Computed values

aqueous cleavage of the Si-O bond of Si(OH)3-OH by HF with HCl, 3 further explicit waters, etchant at 1 mol/L, its parts already together, associative path / ωB97M-V/C-PCM//B3LYP-D4 (remark: this method missed its lab check) / ΔG(TS3, Si–O cleavage) vs. separated reactants at 25 °C: 13.8 kJ mol⁻¹ / Gibbs free energy change from the separated reactants to the product complex at 25 °C: -13.2 kJ mol⁻¹
silicon nitride wet-etch step in which aqueous H₃O⁺ breaks the Si-N bond of the model cluster SiF₃-NHSiH₃ by acid hydrolysis, 3 further explicit waters, etchant at 1 mol/L, associative path / ωB97M-V/SMD//B3LYP-D4 (remark: this method missed its lab check; no saddle was found, so a constrained structure stands in for it; probably too high, as the hydronium must stay beside the bond) / ΔG(TS3, Si–N cleavage) vs. separated reactants at 25 °C: 29.3 kJ mol⁻¹
the aqueous cleavage of the Si-N bond of Si(NH2)3-NHSiH3 (a cluster model of silicon nitride) by OH⁻, 3 further explicit waters, etchant at 1 mol/L, associative path / DLPNO-CCSD(T)/CBS//B3LYP-D4 plus ωB97M-V/SMD solvation (remark: this method missed its lab check; in ωB97M-V/SMD it lies below a neighboring minimum, so is no barrier from that side) / ΔG(TS3, Si–N cleavage) vs. separated reactants at 25 °C: 65.4 kJ mol⁻¹
the aqueous cleavage of the Si-Si bond of SiH2(OH)-Si(SiH3)2GeH3 (a cluster model of SiGe) by HF, 3 further explicit waters, etchant at 1 mol/L, associative path / LC-ωPBE-D3(BJ)/SMD//B3LYP-D4 (remark: this method missed its lab check; in ωB97M-V/SMD it lies below a neighboring minimum, so is no barrier from that side) / TS3 free energy referenced to the free reactants (H transfer, 25 °C): 62.8 kJ mol⁻¹
aqueous cleavage of the Si-Si bond of SiF-Si across the dimer of a nine-atom cage cut from Si(100) and capped with H (a cluster model of silicon) by HF, 3 further explicit waters, etchant at 1 mol/L, associative path / r²SCAN-D4/SMD//B3LYP-D4 (remark: this method missed its lab check; in ωB97M-V/SMD it lies below a neighboring minimum, so is no barrier from that side) / TS3 free energy referenced to the free reactants (H transfer, 25 °C): 46.2 kJ mol⁻¹
OH⁻-induced splitting of Si(NH₂)₃-NHSi(CH₃)₃ (SiCN model cluster) at its Si–N bond under aqueous conditions, 3 further explicit waters, etchant at 1 mol/L, associative path / PBE0-D3(BJ)/SMD//B3LYP-D4 (remark: this method missed its lab check; in ωB97M-V/SMD it lies below a neighboring minimum, so is no barrier from that side) / ΔG(TS3, Si–N cleavage) vs. separated reactants at 25 °C: 52.1 kJ mol⁻¹
aqueous HO₂⁻ oxidation of the Ge–Si bond in SiGe below its native oxide (modeled by the cluster Ge(OSiH₃)₃-SiH₃), 3 further explicit waters, etchant at 1 mol/L, multistep oxidation / r²SCAN-D4/SMD//B3LYP-D4 (remark: this method missed its lab check; in ωB97M-V/SMD it lies below a neighboring minimum, so is no barrier from that side) / ΔG(TS3, Ge–Si cleavage) vs. separated reactants at 25 °C: -16.7 kJ mol⁻¹
aqueous-phase silicon–oxygen bond scission by HF with H₃O⁺ participation in silicon oxynitride modeled as the Si(OSiH₃)₂(NH₂)-OSiH₃ cluster, 3 further explicit waters, etchant at 1 mol/L, its parts already together, associative path / r²SCAN-D4/SMD//B3LYP-D4 (remark: this method missed its lab check; in ωB97M-V/SMD it lies below a neighboring minimum, so is no barrier from that side) / TS3 free energy referenced to the free reactants (H transfer, 25 °C): -22.1 kJ mol⁻¹
rupture of the Si–N linkage of Si(NHSiH₃)₂(OH)–NHSiH₃ (a molecular model of silicon nitride) by H₃PO₄ and H₃O⁺ acting together in water, 3 further explicit waters, etchant at 1 mol/L, its parts already together, associative path / ωB97M-V/SMD//B3LYP-D4 (remark: this method missed its lab check) / ΔG(TS3, Si–N cleavage) vs. separated reactants at 25 °C: 2.1 kJ mol⁻¹ / Gibbs free energy change from the separated reactants to the product complex at 25 °C: -36.0 kJ mol⁻¹
Si–N bond cleavage by H2O in the hydrogen-rich nitride or polysilazane cluster model SiH₂(NH₂)-NHSiH₃ in aqueous solution, 3 further explicit waters, in pure water, associative path / ωB97M-V/SMD//B3LYP-D4 (remark: this method missed its lab check; in ωB97M-V/SMD it lies below a neighboring minimum, so is no barrier from that side) / TS3 free energy referenced to the free reactants (H transfer, 25 °C): 21.0 kJ mol⁻¹
Si-N bond-breaking reaction in wet etching of silicon nitride by aqueous F⁻ (cluster model Si(OH)₃-NH₂), 1 further explicit water, etchant at 1 mol/L, associative path / PBE0-D3(BJ)/SMD//B3LYP-D4 (remark: this method missed its lab check; in ωB97M-V/SMD it lies below a neighboring minimum, so is no barrier from that side; with so few waters the separated reactants lie too high, so the etchant seems too reactive) / TS3 free energy referenced to the free reactants (H transfer, 25 °C): 2.5 kJ mol⁻¹
Si nitride Si-N bond cleavage by OH⁻ (Si(NH₂)(OH)₂-N(SiH₃)₂ cluster, aqueous phase), 3 further explicit waters, etchant at 1 mol/L, associative path / r²SCAN-D4/SMD//B3LYP-D4 (remark: this method missed its lab check; in ωB97M-V/SMD it lies below a neighboring minimum, so is no barrier from that side) / TS3 free energy referenced to the free reactants (H transfer, 25 °C): 7.8 kJ mol⁻¹
HF₂⁻-induced splitting of Si(SiH₃)₂(OH)-GeH₃ (SiGe model cluster) at its Si–Ge bond under aqueous conditions, 3 further explicit waters, etchant at 1 mol/L, associative path / ωB97M-V/SMD//B3LYP-D4 (remark: this method missed its lab check; in ωB97M-V/SMD it lies below a neighboring minimum, so is no barrier from that side) / TS3 free energy referenced to the free reactants (H transfer, 25 °C): 34.4 kJ mol⁻¹
rupture of the Si–N linkage of Si(OH)F₂–NHSiH₃ (a molecular model of silicon nitride) by HF and H₃O⁺ acting together in water, 3 further explicit waters, etchant at 1 mol/L, its parts already together, associative path / r²SCAN-D4/SMD//B3LYP-D4 (remark: this method missed its lab check; no saddle was found, so a constrained structure stands in for it) / ΔG(TS3, Si–N cleavage) vs. separated reactants at 25 °C: -4.5 kJ mol⁻¹
reaction of the F⁻ anion with Sn(OH)₃–OSn(OH)₃ (model compound for SnO₂) that cleaves the Sn–O linkage in water, 6 further explicit waters, etchant at 1 mol/L, a path on which the metal first binds the new group / ωB97M-V/SMD//B3LYP-D4 (remark: this method missed its lab check; no saddle was found, so a constrained structure stands in for it; includes the metal's uptake of water; the metal may hold too few waters; forms with a further bridge, which can be much lower, were left out) / ΔG(TS3, Sn–O cleavage) vs. separated reactants at 25 °C: -58.5 kJ mol⁻¹
aqueous cleavage of the Ga-O bond of Ga(OH)2(H2O)-OZn(OH)(H2O)2 (a cluster model of an oxide of In, Ga, Zn or Sn, such as IGZO or ITO) by oxalic acid, 3 further explicit waters, etchant at 1 mol/L, a path on which the metal first binds the new group / LC-ωPBE-D3(BJ)/SMD//B3LYP-D4 (remark: this method missed its lab check; in ωB97M-V/SMD it lies below a neighboring minimum, so is no barrier from that side; includes the metal's uptake of water; the metal may hold too few waters; forms with a further bridge, which can be much lower, were left out) / TS3 free energy referenced to the free reactants (H transfer, 25 °C): -39.1 kJ mol⁻¹
Si–Si bond scission in SiH₃-SiH₃ (Si cluster model) by aqueous HF₂⁻, 3 further explicit waters, etchant at 1 mol/L, associative path / DLPNO-CCSD(T)/CBS//B3LYP-D4 plus ωB97M-V/SMD solvation (remark: this method missed its lab check; in ωB97M-V/SMD it lies below a neighboring minimum, so is no barrier from that side) / free energy of the third transition state (Si–F bond forming, hydrogen transfer) with respect to the isolated reactants at 25 °C: 101.3 kJ mol⁻¹ / relative Gibbs energy of TS4 (2 H transfers, 25 °C, separated reactants taken as zero): 99.0 kJ mol⁻¹
SiF-NH + F⁻ reaction (aq, Si–N cleavage, corner site of the Si₄(NH)₆ cage model of silicon nitride, other corners bearing H), 3 further explicit waters, etchant at 1 mol/L, associative path / r²SCAN-D4/SMD//B3LYP-D4 (remark: this method missed its lab check; in ωB97M-V/SMD it lies below a neighboring minimum, so is no barrier from that side) / ΔG(TS3, Si–N cleavage) vs. separated reactants at 25 °C: 29.6 kJ mol⁻¹
Si-N bond-breaking reaction in wet etching of silicon nitride by aqueous F⁻ (cluster model SiH(OH)₂-NHSiH₃), 3 further explicit waters, etchant at 1 mol/L, associative path / PBE0-D3(BJ)/SMD//B3LYP-D4 (remark: this method missed its lab check; in ωB97M-V/SMD it lies below a neighboring minimum, so is no barrier from that side) / Gibbs energy of the third activated complex (breaking of the Si-N bond and transfer of H) minus that of the separated reactants at 25 °C: 47.8 kJ mol⁻¹
the aqueous cleavage of the Si-O bond of Si(OH)2F-OSiH3 (a cluster model of SiO2) by HF, no further explicit waters, etchant at 1 mol/L, associative path / ωB97M-V/SMD//B3LYP-D4 (remark: this method missed its lab check; in ωB97M-V/SMD it lies below a neighboring minimum, so is no barrier from that side; the vibrations don't confirm a saddle) / ΔG(TS3, Si–O cleavage) vs. separated reactants at 25 °C: 20.9 kJ mol⁻¹
wet-etch reaction in which HF in water breaks the Si-Si bond of silicon modeled as a SiH₂(OH)-Si(OH)₃ cluster, 3 further explicit waters, etchant at 1 mol/L, associative path / ωB97M-V/SMD//B3LYP-D4 (remark: this method missed its lab check; in ωB97M-V/SMD it lies below a neighboring minimum, so is no barrier from that side) / G_rel of the 3rd TS (3 H transfers, T = 25 °C, separated reactants as reference): 66.9 kJ mol⁻¹
Si–Ge bond cleavage in Si(GeH₃)F₂-GeH₃ (a cluster model of SiGe) by HF in aqueous solution, 3 further explicit waters, etchant at 1 mol/L, associative path / PBE0-D3(BJ)/SMD//B3LYP-D4 (remark: this method missed its lab check; in ωB97M-V/SMD it lies below a neighboring minimum, so is no barrier from that side) / G_rel of the 3rd TS (2 H transfers, T = 25 °C, separated reactants as reference): 59.2 kJ mol⁻¹
aqueous cleavage of the Si-Si bond of Si(OH)-Si at a corner of a ten-atom cage cut from silicon and capped with H, as on a (111) face (a cluster model of silicon) by water, 3 further explicit waters, in pure water, associative path / ωB97M-V/C-PCM//B3LYP-D4 (remark: this method missed its lab check; in ωB97M-V/SMD it lies below a neighboring minimum, so is no barrier from that side) / G_rel of the 3rd TS (2 H transfers, T = 25 °C, separated reactants as reference): 110.4 kJ mol⁻¹
reaction of SiF₃–OSi(OSiH₃)₃ (model compound for SiO₂) with HF and the H₃O⁺ ion that cleaves the Si–O linkage in water, 3 further explicit waters, etchant at 1 mol/L, its parts already together, associative path / PBE0-D3(BJ)/SMD//B3LYP-D4 (remark: this method missed its lab check; in ωB97M-V/SMD it lies below a neighboring minimum, so is no barrier from that side) / TS3 free energy referenced to the free reactants (H transfer, 25 °C): 34.9 kJ mol⁻¹